DFT results

formula  symmetry  system  theory  remark  result
β-Ga2O3  -  vacancy–C defect pair (V_{O}–C_{O}), charge +1, spin 1/2, on the O site with 3 Ga at a mean 1.91 Å and the O site with 4 Ga at a mean 2.01 Å, about Cs symmetry, nucleus: Ga with 4 O at 1.84 to 1.88 Å, 3.17 Å from the atom with the most spin  HSE06  this charge is never the stable one  ⁶⁹Ga quadrupole coupling constant 20.0 MHz; quadrupolar asymmetry parameter η_Q 0.04; Voronoi spin population of the atom 0.003 electrons; s contribution to the site's PAW-sphere spin magnetisation -0.001 electrons; net p-electron spin within the atom's projector augmented-wave sphere -0.001 electrons
gallium nitride (GaN)  -  Fe interstitial (Fe_{i}), charge +2, spin 2, about Cs symmetry, nucleus: Ga with 4 N at 1.93 to 1.98 Å, 4.06 Å from the atom with the most spin, mean of 2 alike  DD-PBE0 on HSE06 geometries  -  ⁶⁹Ga quadrupole coupling constant 17.3 MHz; Voronoi spin population of the atom 0.013 electrons
indium gallium zinc oxide (InGaZnO4)  P2/m  O–Al defect pair (O_{i}–Al_{Ga}), Ga and Zn ordered in rows, charge +1, spin 1/2, about Cs symmetry, nucleus: Ga with 5 O at 1.89 to 2.06 Å, 4.28 Å from the atom with the most spin  DD-PBE0 on HSE06 geometries  -  ⁶⁹Ga quadrupole coupling constant 14.2 MHz; Voronoi spin population of the atom 0.000 electrons